harmonic transition-state theory on optB88-vdW//rev-vdW-DF2 run on the reaction Al(iPr-amd)I* → AlI* + iPr-amd* on Al/Ni-terminated NiAl(110), iPr-amd: N,N'-diisopropylacetamidinate (remark: the same calculation in rev-vdW-DF2 missed its lab check on barriers; a bond is so stretched that an adsorbate may be little more than its pieces; the saddle has no imaginary mode on a rigid slab; the barrier may be far too high, as the path may not begin at the reactant's lowest pose; DFT didn't follow the whole path) finished: log10 of the forward rate constant in s⁻¹ (200 °C) = 0.9, log10 of the forward rate constant in s⁻¹ (300 °C) = 2.7, log10 of the forward rate constant in s⁻¹ (400 °C) = 4.0